A Na atom occupying a Ba lattice site (Na<sub>Ba</sub>) in rhombohedral TaBiBa<sub>2</sub>O<sub>6</sub> (substituted fraction x = 1/6) was studied in HSE06 hybrid DFT (remark: doubtful: it includes the strain energy of another functional's geometry), where its substitution energy equals 4.06 eV.
Within DFT (PBEsol), a neutral Pt-on-Cu antisite (site 1 of 2) in FePtCu2 (I-4m2) (32-atom cell) is found to have a density of states within about 0.4 eV of the Fermi level of 0.720 states/eV per atom, a spin polarisation near the Fermi level of -54.52 % and a largest spin moment on one atom of 2.944 μB.
A neutral vacancy on the Mo sublattice (V<sub>Mo</sub>) in Mo<sub>2</sub>WZrS<sub>8</sub> (P-6m2) (36 atoms per supercell) was studied in HSE06 hybrid DFT, where its density of states within about 0.4 eV of the Fermi level equals 0.110 states/eV per atom.
A neutral H interstitial defect (H<sub>i</sub>) in VO (P4/nmm) (32 atoms per supercell) was studied in DFT (PBEsol) (remark: doubtful: the cells may differ in a second way, such as a distortion that only some of them made, so their differences needn't come from the stated change), where its density of states within about 0.4 eV of the Fermi level equals 0.607 states/eV per atom.
Within HSE06 hybrid DFT, the (0 1 0) surface plane of PbO<sub>2</sub> (Pnnm) (thickness t = 12.5 Å) is found to have an ionization energy of 8.54 eV.
Within DFT (PBEsol), Ag2CdSnTe4 (Fmm2) is found to have a volume of 32.8 Å³/atom.
A neutral P-on-Ni antisite defect (P<sub>Ni</sub>) in NiIr<sub>3</sub>La<sub>2</sub>P<sub>4</sub> (P-4m2) (40 atoms per supercell) was studied in r2SCAN meta-GGA, where its mean outward shift of the defect site's first shell of neighbours equals 0.226 Å and its largest shift of a host atom equals 0.449 Å.
Within DFT (PBEsol), a neutral Pd-on-In antisite defect (Pd<sub>In</sub>) (site 2 of 2) in In<sub>3</sub>PdPt<sub>12</sub> (P4/mmm) (supercell size: 32 atoms, reference: pure elements) is found to have a defect formation energy of 1.29 eV.
Within evGW0@PBEsol, BiSb3O2S4 (Cm) is found to have a median energy of the optical transitions of 4.284 eV.
Zn2PbMnO6 (R3) was studied in PBEsol+U, where its net moment equals 0.30 μB/atom.
A Cd atom occupying a Pt lattice site (Cd<sub>Pt</sub>) in CaF2-type Al<sub>2</sub>Pt (substituted fraction x = 1/16) was studied in MS0 (remark: doubtful), where its substitution energy equals 3.11 eV.
Within r2SCAN meta-GGA, the (11-20) surface plane of AgRh<sub>2</sub>Sr<sub>6</sub> (P-31m) (thickness t = 7.4 Å) is found to have a work function of 2.53 eV.
Mo<sub>4</sub>Nb (Fmmm) was studied in HISS, where its calculated band gap equals 0.00 eV.
A neutral C interstitial defect (C<sub>i</sub>) in Ga<sub>6</sub>AuY (P4/mmm) (supercell size: 32 atoms, reference: pure elements) was studied in AM05 (remark: doubtful: it includes the strain energy of another functional's geometry), where its defect formation energy equals 5.08 eV.
Within r2SCAN meta-GGA, the (11-20) surface plane of In<sub>5</sub>N<sub>4</sub>P (R3m) (thickness t = 3.6 Å) is found to have an electron affinity of 4.03 eV.
An O atom occupying a N lattice site (O<sub>N</sub>) (site 4 of 4) in Nb<sub>6</sub>TaC<sub>3</sub>N<sub>4</sub> (Cm) (substituted fraction x = 1/12) was studied in r2SCAN meta-GGA, where its substitution energy equals -2.20 eV.
Within r2SCAN+rVV10, the (1 1 1) surface plane of K2PtCl6-type HfRb<sub>2</sub>Cl<sub>6</sub> (thickness t = 5.8 Å) is found to have an ionization energy of 7.26 eV.
Within r2SCAN+D3(BJ), neutral interstitial Cu (Cu<sub>i</sub>) in CuSO<sub>3</sub> (C2/m) (30 atoms per supercell) (remark: doubtful: the moment doesn't fit the electron count, so bands are partly filled on this k-mesh) is found to have a calculated widest gap near the Fermi level of 1.832 eV and a calculated gap between filled and empty levels of 0.000 eV.
Within PET-OMAD-S (machine-learned potential), a Sb atom occupying a Sn lattice site (Sb<sub>Sn</sub>) in SnScMg<sub>2</sub> (P4/mmm) (substituted fraction x = 1/8) is found to have a substitution energy of -0.16 eV.
Cr<sub>4</sub>NbTa<sub>3</sub>B<sub>8</sub> (Cm) was studied in MACE-MPA-0 (machine-learned potential), where its bulk modulus equals 290 GPa.
AlAuLa (Imm2) was studied in HSE06 hybrid DFT, where its calculated band gap equals 0.00 eV.
Within r2SCAN+rVV10, Pb substituting for Ag (next to 6 Al and 3 Y) in YAgAl (P31m) (1 in 9) is found to have a density of states within about 0.4 eV of the Fermi level of 0.439 states/eV per atom.
Within TM, the (10-10) surface plane of Cu<sub>2</sub>Pt (P-3m1) (thickness t = 6.9 Å) is found to have a work function of 4.99 eV.
Within HSE06 hybrid DFT, the (110) surface of Ca2MgWN4 (Pmn21) (9.5 Å film) is found to have a calculated smallest direct gap of 2.889 eV.
Sn substituting for Al (site 2 of 7) in Hf5Al11 (P4mm) (1 in 22) was studied in DFT (PBEsol), where its density of states within about 0.4 eV of the Fermi level equals 0.381 states/eV per atom.
Ir substituting for Ga in α-Ga2O3 (R-3c) (1 in 16) was studied in DD-r2SCANH, where its calculated gap between filled and empty levels equals 3.974 eV.
Within r2SCAN meta-GGA, the (1 1 0) surface plane of Mn<sub>5</sub>V<sub>4</sub>Nb (P4/mmm) (thickness t = 8.1 Å) (remark: doubtful) is found to have a density of states within about 0.2 eV of the Fermi level of 0.582 states/eV per atom, a spin polarisation near the Fermi level of -14.11 % and a largest spin moment on one atom of 3.222 μB.
The (11-20) surface plane of AuMn<sub>4</sub>C<sub>2</sub>As (P-6m2) (thickness t = 7.4 Å) was studied in r2SCAN meta-GGA, where its net moment equals 1.48 μB/atom.
Within DFT-LDA, the (1 0 0) surface plane of CuSr<sub>2</sub> (I4/mmm) (thickness t = 9.5 Å) is found to have a density of states within about 0.2 eV of the Fermi level of 0.939 states/eV per atom.
Within rev-vdW-DF2, a neutral Si-on-C antisite defect (Si<sub>C</sub>) (next to 3 Si and 1 Sn) in SnSi<sub>4</sub>C<sub>3</sub>Ge<sub>2</sub> (P3m1) (supercell size: 30 atoms, reference: pure elements) (remark: doubtful: it includes the strain energy of another functional's geometry) is found to have a defect formation energy of -0.94 eV.
The (1 0 0) surface plane of PoGa<sub>2</sub>Se<sub>4</sub> (I4/m) (thickness t = 11.3 Å) was studied in N12-SX, where its calculated band gap equals 1.81 eV.
Within HSE06 hybrid DFT, V substituting for Co in Co2B (I4/mcm) (25% V) is found to have a density of states within about 0.4 eV of the Fermi level of 0.291 states/eV per atom, a spin polarisation near the Fermi level of 11.72 %, a net spin moment of the cell of 4.947 μB and a largest spin moment on one atom of 1.777 μB.